Calculated properties

At the r2SCAN+rVV10 with HSE06 band edges level, I41md NbAs(001) on Fd-3m MgAl2O4(100) (remark: this method failed a lab check: a barrier's change between two metals on one substrate) shows an n-type SBH of 2.33 eV and a p-type SBH of 4.94 eV.